First-principles data

Compound  Space group  Case  Theory  Remark  Result
AsB  F-43m, cubic  (111) CTB, rotational twin, ε_xx = ε_yy = +2% (x, y in the twin plane)  LDA on r²SCAN geometries  -  −eΔφ across the fault, going toward the cation face (φ = electrostatic potential) -0.036 eV
monoclinic O2Zr  P21/c, monoclinic  H-F pair (H_i–F_i), charge +1, spin 1/2, about C1 symmetry, nucleus: Zr with 7 O at 2.07 to 2.24 Å, 2.19 Å from the atom with the most spin  DD-PBE0 on HSE06 geometries  the isotropic part lacks core polarization  axial hyperfine parameter b of ⁹¹Zr (defined by A∥ = a + 2b) 0.60 MHz
GaCl3 adsorbed on a bare NiAl(110) slab  -  coverage 1.08 per nm², reacted: split into GaCl2 (on Al and Ni) and Cl (on Al and Ni), 1 Ga-Cl bond opened  rev-vdW-DF2  the same calculation in r2SCAN+rVV10 missed its lab check; counts from the monomer, though the vapour can be largely dimers; other products may be lower  reactive adsorption energy from the gas (negative if exothermic) -2.03 eV
non-crystalline In–Ga–Zn oxide with [In]:[Ga]:[Zn] = 2:3:1  -  H atom (of a hydroxyl; nearest O at 0.974 and 2.52 Å; its O has Ga at 2.00 Å (which has 4 O), In at 2.28 Å (5 O), Zn at 2.37 Å (5 O)) at interstitial H (charge +1; as a hydroxyl; nearest metals Ga at 2.4 Å, Zn at 2.8 Å, In at 2.8 Å, In at 3.4 Å and In at 3.5 Å)  HSE06 on r²SCAN geometries  such values missed their lab check, which had only other elements; a learned potential made the glass  nuclear quadrupole coupling constant C_Q of ²H 0.280 MHz; EFG asymmetry parameter η 0.08
bare, unpassivated NiSi(010) (space group No. 62, Pnma setting, b shortest)  -  Cl atom (in Cl3Ti; bonded to Ti, and to Ni of the surface) of reacted TiCl4 (split into Cl3Ti (on Ni and Si) and Cl (on Si)), at a coverage of 0.89/nm²  r²SCAN on r²SCAN+rVV10 geometries  the thin slab distorts; the surface is metastable, as it has a lower form; other products may be lower  ground-state Bader charge of Cl -0.57 e; q_Bader(Cl) with the core hole (hole charge included) -0.03 e; ΔN_Bader of the adsorbate (core-hole state minus ground state, overestimates charge transfer) 0.66
BaGa2H2  P-3m1  r2SCAN structure  DFT-PBEsol  -  product of bulk resistivity and electron mean free path for current along a, with constant mean free path 108 ×10⁻¹⁶ Ω m²; c-axis ρ₀λ figure of merit in the constant-mean-free-path approximation 142 ×10⁻¹⁶ Ω m²; ρλ (constant λ, from direction-averaged σ) 117 ×10⁻¹⁶ Ω m²
aqueous [Ta(H2PO2)(OH)4(H2O)]  -  octahedral, singlet, ligand bound by 1 O; ligand, in any protonation state: hypophosphite  ωB97M-V/SMD//B3LYP-D4 with no outer waters  -  Ta–O(ligand) Wiberg bond index 0.53; smallest Ta–O(hydroxide) Wiberg bond index (WBI) 0.86; largest Wiberg index between tantalum and any coordinated OH⁻ 0.95; Wiberg bond index between tantalum and the aqua ligand 0.29
Me2O adsorbed on bare Cu(111)  -  1.14 intact molecules per nm²  rev-vdW-DF2  the same calculation in r2SCAN+rVV10 missed its lab check  ΔE_ads (negative means binding) -0.44 eV
interface between Si4O5N2 and Si(001)  -  Si dangling bond (backed by three Si, a centre of the Pb family) near the interface, 0.9 Å into the Si from interface 1, total charge +1, reaction: among the atoms of Si-H + H in a bond of the channel, a step that breaks Si-H and Si-H and forms Si-Si and H-H  DFT-HSE06  one path at one site in one model; the H2 is bound to the site; the end differs between HSE06 and r2SCAN; this method missed its lab check  reaction energy 0.84 eV
bare Mo(110)  -  surface Mo atom (bonded to H and 10 Mo, and to C of the adsorbate; level with the adsorbate-free surface's top heavy atom; one of 2 alike) beside intact adsorbed RuCp2, coverage 0.89 per nm²  PBEsol ΔSCF on r²SCAN+rVV10 geometries  its lab check passed, but had no case like this; partly dissociated, with a bond stretched by over 18%  Fermi-referenced Mo 3d5/2 XPS binding energy calibrated to a single measured peak 227.68 eV; E_B(Mo 3d5/2) − E_B(substrate Mo 3d5/2) -0.22 eV
zinc-blende BP  F-43m  Ti on B's site, charge +1, Ti relaxed off the site, no free-carrier scattering, 1e20 defects/cm³  r²SCAN + T-matrix and Boltzmann transport  this method missed its lab check on dopants that give free carriers  lattice thermal conductivity κ_L at 200 K 240 W m⁻¹ K⁻¹; lattice thermal conductivity κ_L at 400 K 113 W m⁻¹ K⁻¹; lattice thermal conductivity κ_L at 600 K 81.6 W m⁻¹ K⁻¹
ferroelectric Pca2_1 Hf0.5Zr0.5O2(001) film sandwiched between C-terminated TiC(111) electrodes under short-circuit conditions  -  8 cation planes thick, ordered alloy, rock-salt TiC strained to fit the film, single domain, polarization counted from cubic fluorite  PBEsol with a finer k-mesh on r²SCAN+rVV10 geometries  the same calculation in r2SCAN+rVV10 missed its lab check; an electrode reconstructed; an interface reacted; includes any change in the interface's bonding  electron barrier with polarization pointing away from the electrode minus that with it pointing toward the electrode -0.20 eV
SiHCl3 adsorbed on the Si-terminated C54 TiSi2(111) surface  -  -  detailed balance with unit sticking on rev-vdW-DF2  this method missed its lab check on binding energies; an adsorbed state has a lower form, perhaps behind a barrier; a pose with a barely broken bond is lower; some starts fell apart, so it may be short-lived  desorption rate constant at 200 °C, log10(k/s⁻¹) 12.6; desorption rate constant at 300 °C, log10(k/s⁻¹) 13.1; desorption rate constant at 400 °C, log10(k/s⁻¹) 13.4
the gas-phase ligand exchange SiHCl3 + SiH2I2 → SiHCl2I + SiH2ClI  -  -  ωB97X-D3(BJ)  -  interatomic distance R(Si-I) of the newly created bond in the first product 2.40 Å; Mayer bond order (MBO) of the newly formed Si–I bond in the first product 1.21; Si Hirshfeld charge (first product) 0.30 e; Si-Cl distance (new bond, second product) 2.04 Å; Si–Cl Mayer bond order in the second product (new bond) 1.18; Hirshfeld charge on Si in the second product 0.30 e
amorphous Al2O3 on an amorphous Si3N4 substrate  -  Al atom (bonded to 5 O at 1.82 to 1.92 Å; 4.6 Å into the amorphous Al2O3 from the interface) in a stack  HSE06 ΔSCF  atoms' shifts narrowly missed their lab check; one small model of the interface; the frozen core made Al's shifts 12% off in test molecules  aluminum 2p binding energy minus its average over the interior of the amorphous Al2O3 layer 0.32 eV
AlN(10-10) from a bare start, with 2.2 N per nm² substituted, each by 3 Cl  -  reaction N(surface) + 3/2 Cl2(g) → 3 Cl(surface) + 1/2 N2(g), lateral cell area of 0.93 nm²  r²SCAN+rVV10  not checked against measurements  cumulative average reaction energy up to this coverage, starting from zero -7.03 eV